ωB97M-V//ωB97X-D3(BJ) run on gaseous Sn(tBu)(NMe2), name: (tert-butyl)(dimethylamido)tin finished: Sn 5p weight in the hole orbital created by vertical ionization = 40 %, C 2p weight in the hole orbital created by vertical ionization = 34 %, Sn 5s weight in the hole orbital created by vertical ionization = 12 %, H 1s weight in the hole orbital created by vertical ionization = 9 %, r.m.s. radius of the orbital that loses an electron on vertical ionisation = 2.1 Å